Simulation summary

With DFT (r2SCAN), we obtain for Au2 Pt1 [C2/m, monoclinic] (uniaxial strain ε = +1.2% along [100]) a longest distance from Au to its first shell of neighbours of 2.922 Å and a mean transverse strain of -0.532 %.
With DFT (r2SCAN), we obtain for NiAu2CuSn2 [Immm] (at 16 GPa) a longest distance from Au to its first shell of neighbours of 2.771 Å and a change in volume of -9.905 %.
Calculations on Au4 H4 S3 Se1 [Cm, monoclinic] ((100) in-plane biaxial strain of -1.6%) with r²SCAN+D3(BJ) yield a longest distance from Au to its first shell of neighbours of 2.420 Å.
With DFT (r2SCAN), we obtain for La2Ag3AuSi4 [C222] (at 4.5 GPa) a longest distance from Au to its first shell of neighbours of 2.564 Å and a change in volume of -3.908 %.